First-principles data

With r²SCAN, we obtain for Cd4Ta2O9 in P-3c1 a net spin moment of 0.0 Bohr magnetons per atom.
Calculations on Ag16Cu8OsO4(PO4)7 in P1 with r²SCANh (remark: the magnetic order is undecided) yield a net spin moment of 0.0 Bohr magnetons per atom.
With HSE06+D3, we obtain for TiSnS3 in Pnma a net spin moment of 0.0 Bohr magnetons per atom.
With r²SCANh, we obtain for BiSc7In24S48 in R3 a net spin moment of 0.0 Bohr magnetons per atom.
Calculations on La5Si3 in C2/m with r²SCAN (remark: the magnetic order is undecided) yield a net spin moment of 0.1 Bohr magnetons per atom.
With r²SCAN+rVV10, we obtain for U(C2O4)2·2H2O in C2/c (remark: the magnetic order is undecided) a net spin moment of 0.1 Bohr magnetons per atom.
Calculations on Y15TiO16(O2)8 in Cm with r²SCAN (remark: the magnetic order is undecided) yield a net spin moment of 0.0 Bohr magnetons per atom.
Calculations on HfNb3N6 in P21/m with r²SCAN yield a net spin moment of 0.0 Bohr magnetons per atom.
Calculations on Ta2NbAlB8 in P6/mmm with r²SCAN yield a net spin moment of 0.0 Bohr magnetons per atom.
With r²SCAN+rVV10, we obtain for Cd5TeSe4 in R3m a net spin moment of 0.0 Bohr magnetons per atom.
Calculations on YNbGe in P4/nmm with r²SCAN yield a net spin moment of 0.2 Bohr magnetons per atom.
With r²SCAN, we obtain for Sr2Pd5Zn4 in Fmmm a net spin moment of 0.0 Bohr magnetons per atom.